{"formula": "BaTiO₂S", "sg": "P4/mmm", "case": "fixed PbTiO₂S cell", "xc": "r2SCAN", "mean distance to the nearest neighbour [Å]": 2.237, "mean distance from the Ba site to its 4 nearest neighbours [Å]": 2.791}
{"formula": "InSb", "xc": "PBEsol", "mean distance to the nearest neighbour [Å]": 2.813, "lattice constant a [Å]": 6.496, "mean distance from the In site to its 4 nearest neighbours [Å]": 2.813, "experiment": "a = 6.479 Å (zincblende)"}
{"formula": "wurtzite CuCl", "sg": "P6₃mc", "case": "under biaxial strain of +1% in the (0001) plane, other dimensions fixed", "xc": "PBE", "mean distance to the nearest neighbour [Å]": 2.361, "shortest distance from Cu to its first shell of neighbours [Å]": 2.361, "longest distance from Cu to its first shell of neighbours [Å]": 2.376}
{"formula": "TeF4", "sg": "P212121", "case": "+3% shear strain between [001] and [010]", "xc": "PBE+D3(BJ)", "mean distance to the nearest neighbour [Å]": 1.961, "shortest distance from Te to its first shell of neighbours [Å]": 1.883, "longest distance from Te to its first shell of neighbours [Å]": 2.218}
{"formula": "LiFeS₂", "sg": "P3̄m1", "case": "+1.8% shear, axes [0001] and [11̄00]", "xc": "LDA", "mean distance to the nearest neighbour [Å]": 2.306, "shortest distance from Fe to its first shell of neighbours [Å]": 2.244, "longest distance from Fe to its first shell of neighbours [Å]": 2.253}
{"formula": "ScB₂P₃", "sg": "Cmcm", "case": "fixed AlB₂P₃ cell", "xc": "rev-vdW-DF2", "mean distance to the nearest neighbour [Å]": 1.909, "mean distance from the Sc site to its 3 nearest neighbours [Å]": 2.354}
{"formula": "VW₂N₃", "sg": "R32", "case": "under biaxial strain of +2.4% in the (0001) plane, other dimensions fixed", "xc": "LDA", "mean distance to the nearest neighbour [Å]": 2.141, "shortest distance from V to its first shell of neighbours [Å]": 2.134, "longest distance from V to its first shell of neighbours [Å]": 2.148}
{"formula": "HfZr₃O₈", "sg": "P4̄m2", "case": "under biaxial strain of -2.4% in the (001) plane, other dimensions fixed", "xc": "PBEsol", "mean distance to the nearest neighbour [Å]": 2.052, "shortest distance from Zr to its first shell of neighbours [Å]": 2.053, "longest distance from Zr to its first shell of neighbours [Å]": 2.055}